Calculations on the transition state for the gas-phase ligand-exchange reaction MoO2I2 + Al(C2H5)3 → MoO2(C2H5)I + Al(C2H5)2I (singlet PES) with ωB97X-D3(BJ) yield a length of the forming Al–I bond of 4.53 Å and an Al–I Mayer bond order (forming bond) of 0.00.